As$_{5}$La$_{8}$S$_{3}$ (R$\bar{3}$m, rhombohedral) by r2SCAN+rVV10 → shear modulus 45.1 GPa, modulus of elasticity 113 GPa, negative ratio of transverse to axial strain 0.25, mass density 5.89 g/cm³, bulk modulus −V(∂P/∂V) 76.9 GPa, Ranganathan–Ostoja-Starzewski anisotropy index 1.1